DFT results

trigonal FeNi$_{2}$O$_{3}$ in P$\bar{3}$m1, +0.8% (10$\bar{1}$0) biaxial strain by r²SCAN+rVV10 (remark: not the ground state) → total magnetic moment per atom 1.3 μB/atom
tetragonal TiCo$_{2}$Al in P4/mmm by r2SCAN → total magnetic moment per atom 0.3 μB/atom; vs measured: TiCo2Al (L2_1, Fm-3m): saturation moment per atom = 0.175 μB
rhombohedral Ni$_{2}$Cu$_{3}$ in R$\bar{3}$m by PBEsol → total magnetic moment per atom 0.1 μB/atom
MgFeClBr$_{3}$, 2D sheet, uniaxially strained in-plane by +1%, normal to a shortest lattice vector by HSEsol → total magnetic moment per atom 0.7 μB/atom
rhombohedral Pt$_{3}$V$_{4}$O$_{13}$ in R3m by PBE+U → total magnetic moment per atom 0.0 μB/atom
orthorhombic RuNbO$_{4}$ in Cmmm by LAK → total magnetic moment per atom 0.2 μB/atom
FePt2Ni in P4/mmm, +2.25% shear strain between [100] and [001] by optB86b-vdW → total magnetic moment per atom 1.2 μB/atom
trigonal Ba$_{2}$TiMoS$_{6}$ in P$\bar{3}$m1 by LDA → total magnetic moment per atom 0.0 μB/atom
hexagonal Ba$_{2}$Mn$_{2}$Sb$_{2}$O in P6$_{3}$/mmc, +1% (0001) biaxial strain by AM05 → total magnetic moment per atom 1.4 μB/atom
rhombohedral LiErSe$_{2}$ in R$\bar{3}$m, biaxially strained by +2.4% in the (0001) plane, cell otherwise fixed by HSEsol → total magnetic moment per atom 0.8 μB/atom
trigonal CoNiCu$_{2}$ in P3m1 by PBE → total magnetic moment per atom 0.5 μB/atom
orthorhombic InVO$_{3}$ in Pnma by PBE → total magnetic moment per atom 0.4 μB/atom
tetragonal MnFeCo$_{6}$ in P4/mmm by PBEsol (remark: doubtful) → total magnetic moment per atom 0.9 μB/atom
Ba4Hf3VO12 in P4/mmm by PBE+U → total magnetic moment per atom 0.1 μB/atom
tetragonal Mn$_{2}$Au$_{3}$Ni$_{3}$ in P$\bar{4}$m2, at the lattice parameters of Mn$_{2}$Pd$_{3}$Ni$_{3}$ by LDA → total magnetic moment per atom 1.1 μB/atom
monoclinic manganese(II) metavanadate (MnV$_{2}$O$_{6}$) in C2/m by PBEsol → total magnetic moment per atom 0.6 μB/atom
gamma-nickel(II) orthosilicate, -1.2% (111) biaxial strain by AM05 → total magnetic moment per atom 0.6 μB/atom
cubic CoSe2 in Pa-3 by HSE03 → total magnetic moment per atom 0.3 μB/atom
orthorhombic RuCo$_{7}$ in Cmm2 by LAK → total magnetic moment per atom 1.7 μB/atom
rhombohedral manganese(II) selenide (MnSe) in R$\bar{3}$m, +2% (0001) biaxial strain by PBE → total magnetic moment per atom 0.0 μB/atom
orthorhombic CoNi$_{7}$Al$_{8}$ in Pmmm, -1% (001) biaxial strain by PBEsol → total magnetic moment per atom 0.0 μB/atom
CrFeBr$_{6}$, 2D sheet by PBEsol → total magnetic moment per atom 0.2 μB/atom
orthorhombic chromous orthosilicate (Cr$_{2}$SiO$_{4}$) in Fddd, -3% axial strain in the [001] direction by PBE → total magnetic moment per atom 0.0 μB/atom
trigonal AlVC$_{2}$ in P3m1 by PBEsol → total magnetic moment per atom 0.0 μB/atom